{"compound": "Ag1 As2 Na1 Zn2", "space_group": "P4/nmm", "system": "no spin", "method": "r2SCAN", "formation energy [eV per atom]": -0.29}
{"compound": "Ba1 Cr2 Te4", "space_group": "P2_1/m", "method": "r2SCAN", "remark": "the magnetic order is undecided", "magnetic moment [μB per atom]": 0.86}
{"compound": "Li1 Mn1 S2", "space_group": "I4_1/amd", "method": "r2SCAN", "density [g/cm³]": 3.22, "cohesive energy [eV/atom]": 3.83}
{"compound": "Cs3 S4 V1", "space_group": "Cmc2_1", "method": "PBE", "formation energy [eV per atom]": -1.21}